- CsLuS2 in P63/mmc: r²SCAN, of the electrons alone Δn 0.116, index of refraction 2.185
- Ba2MgCl6 in C2/m: r²SCAN+rVV10 magnetization M 0.00 μB per atom
- ScTaGeH in I4/mmm: PBEsol magnetization M 0.00 μB per atom
- LiLuZnN2 in P3m1: G0W0 with the Wannier-Mott model (from r²SCAN) (remark: with the binding by the Wannier-Mott model) calculated optical band gap (G0W0-BSE) 2.84 eV
- NaP5 in P21/m: r2SCAN ε∞ (r2SCAN) 8.61
- KCuTiTe3 in Cmcm, wavelength: 633, thickness: 10: r²SCAN+rVV10 reflectance R at λ = 633 nm 39 %, plasmonic FOM (−Re ε/Im ε) at 633 nm 0.00, L* colour parameter 61, a* value 13, CIELAB b* 1, chroma C* 13
- RbBeAs in C2/m: HSE06 calculated smallest valence-to-conduction band separation at the same k-point 2.14 eV, density ρ 3.51 g cm⁻³, formation energy with respect to competing phases -104 meV per atom
- paratellurite (TeO2): r²SCAN, of the electrons alone, at long wavelengths index of refraction 2.240, Δn 0.141; vs experiment: refractive index 2.26 (at 633 nm), size of the birefringence 0.16 (paratellurite, single crystal, at 589 nm)
- K2TiO3 in Cmcm, temperature: 300: r2SCAN lattice contribution to the thermal conductivity at 300 K, maximized over direction (Boltzmann equation, r2SCAN functional) 4.58 W m-1 K-1, smallest principal value of the lattice thermal conductivity tensor at 300 K calculated with the r²SCAN functional 1.24 W m-1 K-1, κph anisotropy (most conductive over least conductive direction) at T = 300 K in r2SCAN 3.7, r2SCAN-BTE orientationally averaged lattice thermal conductivity at 300 K in the isotopically pure limit 2.45 W m-1 K-1, r2SCAN BTE mode-averaged phonon linewidth normalized by frequency at 300 K 6.4 %, phonon mean free path at 50% cumulative lattice thermal conductivity at 300 K (BTE, r2SCAN) 3.0 nm
- PON in Pna21: HSE06 ε∞ 2.62, minimum optical phonon frequency at q = 0 93 cm⁻¹, highest phonon frequency at Γ with the non-analytical term correction 1519 cm⁻¹
- YRu3Si2 in P6/mmm: r2SCAN (remark: the magnetic order is undecided) largest atomic magnetic moment 0.32 Bohr magnetons, magnetisation μ0M 0.11 T, absolute spin polarisation at the Fermi level 23 %, min(E_non-FM) − EFM 1 meV per magnetic atom
- Sc2O3 in R-3c: G0W0@r²SCAN G0W0-corrected r2SCAN minimum direct band gap 6.98 eV, difference between the direct and fundamental band gaps (G0W0 from r2SCAN) 0.15 eV; vs experiment: Sc2O3 (cubic, Ia-3): band gap 6.0 eV
- Th2N2Se in P63/mmc: HSE06 calculated smallest valence-to-conduction band separation at the same k-point 2.44 eV, density ρ 9.38 g cm⁻³; vs experiment: Th2N2Se (Ce2O2S type, P-3m1): density 9.43 g/cm³ (X-ray density, X-ray diffraction)
- Tl2HfS3 in P21/m: r²SCAN+rVV10 magnetization M 0.00 μB per atom
- TiNbS6 in Pm: r2SCAN (remark: the magnetic order is undecided) largest atomic magnetic moment 0.19 Bohr magnetons, magnetisation μ0M 0.02 T, absolute spin polarisation at the Fermi level 28 %, min(E_non-FM) − EFM 0.0 meV per magnetic atom
- Sn3O4 in P21/c: r²SCAN+rVV10 with independent particles and HSE06's gap, where absorption reaches 1 per μm (remark: by direct transitions alone, 0.33 eV above the indirect gap) photon energy at which the absorption coefficient reaches 1 μm⁻¹ 2.81 eV
- Na2SrSbH in P42/mmc: r²SCAN+rVV10 mh* along the heaviest direction 0.47 m0, energy separation between the highest and second-highest valence bands at the VBM k-point 0.65 eV, smallest splitting between the lowest and next conduction bands near the conduction band minimum 0.73 eV, minimum splitting between the top two valence bands near the VBM 0.31 eV, absolute CBM offset between spin channels 0.00 eV, abs(Ev↑ − Ev↓) 0.00 eV
- zinc-blende ZnTe: r²SCAN+rVV10, averaged at 300 K average hole effective mass 0.49 m0; vs experiment: hole mass 0.6 m_e (zincblende)
- ScSiH in Cmcm: r2SCAN magnetization M 0.00 μB per atom
- Ca4Rh6InP6 in Im-3m: PBEsol formation enthalpy -0.96 eV atom⁻¹
- orthorhombic PdS2: r²SCAN+rVV10 calculated smallest valence-to-conduction band separation at the same k-point 0.99 eV
- Bi2(IO3)3(IO4) in P212121: r2SCAN max. k_t² 0.1 %, highest longitudinal piezoelectric charge constant 2.8 pC/N, piezoelectric coefficient e33 along the direction of its maximum 0.09 C/m², maximum effective transverse piezoelectric coefficient e31,f 0.24 C/m², largest g33 over all crystal orientations 13.7 mV m/N, maximum piezoelectric energy-harvesting FOM (e31,f)²/(ε_0ε_r) 0.3 GPa
- K2TiF6 in P-3m1: HSE06 calculated smallest valence-to-conduction band separation at the same k-point 7.14 eV
- βII-Li2ZnSiO4: r2SCAN average volume per atom 10.1 Å3/atom
- AgCa2YS4 in I4/mmm: HSE06 average volume per atom 22.4 Å3/atom
- CsKCl2F2 in I4mm: r2SCAN formation enthalpy -1.99 eV atom⁻¹
- Rb3Sn2O3Br in P-3m1: r²SCAN+rVV10 magnetization M 0.00 μB per atom
- NaHS in P21/m: HSE06 calculated smallest valence-to-conduction band separation at the same k-point 4.42 eV
- BaIn2Sb2 in R3m: r²SCAN+rVV10 average volume per atom 35.6 Å3/atom
- Si2ClF3 in Cm: HSE06 calculated smallest valence-to-conduction band separation at the same k-point 3.09 eV
- RbNaMg2F6 in Pmm2: r2SCAN (remark: without LO-TO splitting) highest phonon wavenumber at q = 0 (without LO–TO splitting) 539 cm⁻¹
- NaBe2F5 in P321: r²SCAN, of the electrons alone, at long wavelengths Δn 0.001, index of refraction 1.368